Computed values

We ran HISS on an N vacancy near the interface of Si3N4 on the polar faces of GaN (5.1 Å into the amorphous Si3N4 from interface 1, the Ga face, (0001), of GaN against Si3N4, at a site bonded to 3 Si, Fermi level at the VBM of GaN, against N2 molecules) (remark: one site in one model; includes a wider rearrangement of the stack; not checked against measurements) and found that its formation energy of the defect with charge q = +1 is -3.44 eV, its formation energy of the defect with charge q = 0 is -0.67 eV and its formation energy of the defect with charge q = -1 is 2.71 eV.

We ran rev-vdW-DF2 on CCCHCHCC on the (321) surface of molybdenum (remark: this method missed its lab check) and found that its formation energy w.r.t. CH₄(g) + H₂(g) is 5.02 eV.

We ran RPBE//rev-vdW-DF2 on CCHCCHCO on the (111) surface of nickel (remark: the same calculation in rev-vdW-DF2 missed its lab check) and found that its formation energy taking CH₄(g), H₂O(g) and H₂(g) as reference states is 8.47 eV.

When BO adsorbate on the silicon-terminated (112) face of tetragonal-phase WSi₂ is calculated with RPBE//rev-vdW-DF2 (remark: the same calculation in rev-vdW-DF2 missed its lab check), the formation energy taking BH₃(g), H₂O(g) and H₂(g) as reference states is -1.23 eV.

We ran HISS on extra O atom at an interstitial site near the amorphous SiO₂/amorphous InGaZnO₄ interface (1.1 Å into the amorphous InGaZnO4 from interface 2, bonded to 3 In at charge +2, bonded to 1 Ga + 2 Zn at charge -2, Fermi level at the VBM of amorphous InGaZnO4, against O2 molecules) (remark: one site in one model; not checked against measurements) and found that its formation energy of the defect with charge q = -1 is 3.36 eV.

When the Cl_O defect in amorphous InGaZnO₄ (at an O site originally bonded to Zn at 1.97 Å, Ga at 2.01 Å, In at 2.11 Å, In at 2.54 Å, Fermi level at the conduction band minimum, against ½Cl2 and ½O2) is calculated with HSE06 (relaxed in HSE06) (remark: a learned potential made the glass; not checked against measurements; one site in one model; includes a lasting rearrangement of the glass), the formation energy at charge -1 is 3.16 eV.

We ran HSE06 on O vacancy in amorphous In–Ga–Zn–O with a cation ratio In:Ga:Zn of 3:2:1 (mean over 3 sites with 3 In + 1 Ga around the O site, Fermi level at the conduction band minimum, against ½O2) (remark: a learned potential made the glass; not checked against measurements; some of its traps are shallow in r2SCAN, and may ionise in a larger cell) and found that its formation energy at charge 0 is 3.68 eV.

When RuO₃(OH) on the (101̄1) surface of ruthenium is calculated with optB88-vdW//rev-vdW-DF2 (remark: the same calculation in rev-vdW-DF2 missed its lab check; a bond is so stretched that an adsorbate may be little more than its pieces), the formation energy E_f with respect to solid ruthenium and gaseous H₂O and H₂ is -0.55 eV.

We ran DD-PBE0 on F occupying the oxygen site in amorphous 1:3:6 In-Ga-Zn oxide (at an O site originally bonded to Ga at 1.82 Å, Ga at 1.90 Å, Zn at 2.02 Å, Fermi level at the conduction band minimum, against ½F2 and ½O2) (remark: a learned potential made the glass; not checked against measurements; one site in one model) and found that its formation energy at charge +1 is -0.36 eV.

We ran optB88-vdW//rev-vdW-DF2 on Hf(CH₃NCH₂)(N(CH₃)₂) adsorbed on Hf/N-terminated HfN(100) (remark: the same calculation in rev-vdW-DF2 missed its lab check; the program warned about an electronic state) and found that its E_f (vs. Hf(s), CH₄(g), NH₃(g), H₂(g)) is 1.35 eV.

We ran HSE06 (relaxed in HSE06) on the F dopant at the O site of amorphous In-Ga-O with cation ratio In:Ga = 2:1 (at an O site originally bonded to Ga at 1.85 Å, Ga at 1.87 Å, In at 2.30 Å, Fermi level at the conduction band minimum, against ½F2 and ½O2) (remark: a learned potential made the glass; not checked against measurements; one site in one model; may include the glass's own relaxation; the glass itself moved as HSE06 relaxed it) and found that its formation energy at charge +1 is -0.98 eV and its formation energy at charge -1 is 1.46 eV.

We ran r2SCAN on interstitial H near the interface of Hf0.5Zr0.5O2/SiO2 on Si(001) (2.0 Å into the amorphous Hf0.5Zr0.5O2 from interface 3, the second interface of SiO2 with Hf0.5Zr0.5O2, bonded to 1 O at charge +1, bonded to 1 Hf + 1 Zr at charge -1, Fermi level at the VBM of Si, against H2 molecules) (remark: one site in one model; not checked against measurements) and found that its formation energy of the defect with charge q = +1 is 0.25 eV.